crystal; space group; method; remark; energy relative to the composition-weighted average of PbTiO3 and GeTiO3 in their P4mm forms [meV per atom]
PbGeTi2O6; I4mm; DFT-r2SCAN; doubtful: the cell and its end members may not have kept one structure; -19.09